Computed values

formula  space group  method  remark  result
CsYbS2  R-3m, #166  r2SCAN+rVV10  -  states at the Fermi level 0.41 per eV per atom
TaCo2Cu  P4/mmm, #123  r2SCAN  -  resistivity times mean free path along worst axis 60.0 ×10⁻¹⁶ Ω m²
SrBi4Si3O13  P63, #173  r2SCAN shifted to the HSE06 gap + spin-orbit coupling  -  onset of direct absorption at 1 per μm 4.33 eV; calculated onset above band gap 0.10 eV; onset of direct absorption at 10 per μm 4.46 eV; direct absorption at 589 nm 0.00 per μm; efficiency of an ideal solar cell 0.5 μm thick by direct absorption 0.0 %
LaLuO3  R-3c, #167  r2SCAN  -  mean Bader charge (La) 2.10 e; mean Bader charge (Lu) 2.16 e; mean Bader charge (O) -1.42 e
TbCr4Al8  I4/mmm, #139  r2SCAN  -  formation energy -0.31 eV/atom
Ca5Al2Sb  I4/mcm, #140  r2SCAN  -  states at the Fermi level 0.51 per eV per atom
NaCu4S4  P-3m1  r2SCAN  -  volume 16.8 Å³/atom
V5Mo4Au  P4/mmm  r2SCAN  -  permittivity at 633 nm (ε1) -3.0; permittivity at 633 nm (ε2) 28
Sc2ZrNi9  R-3m  r2SCAN  -  site moments (Sc) -0.06 μB; site moments (Zr) -0.08 μB
La2YB10O19  C2, #5  HSE06  -  sizes of the largest moments within atomic spheres (Y) 0.19 μB
orthorhombic CoTe2  -  r2SCAN  -  magnetic moment 0.33 μB/atom
BiFeCr2O8  C2/m, #12  r2SCAN+U  -  effective density of valence states at 300 K 4.9e+19 per cm³; distance to the next valence band of its spin 0.44 eV; distance to the valence top of the other spin 0.31 eV
HfTa2Ir9  P4/mmm, #123  r2SCAN  -  interband ε2 (0.5 eV) 22; interband ε2 (0.75 eV) 22; interband ε2 (1 eV) 22; interband ε2 (1.25 eV) 40; interband ε2 (1.5 eV) 25; interband ε2 (2 eV) 21
Zr4FeGa  P4/mcc, #124  r2SCAN  metallic, and in good metals electrons carry most of the heat  bulk over shear modulus 2.95; longitudinal sound speed 4.81 km/s; transverse sound speed 2.33 km/s; mean sound speed 2.61 km/s; Debye temperature 288 K; minimum lattice thermal conductivity 0.72 W/(m K)
ZrMo2O8  P-3m1  r2SCAN  -  calculated band gap 3.62 eV
C2H3KN8O2  P-1, #2  r2SCAN+rVV10  -  mean Bader charge (K) 0.89 e; mean Bader charge (C) 1.65 e; mean Bader charge (O) -0.59 e; mean Bader charge (N) -0.57 e; mean Bader charge (H) 0.53 e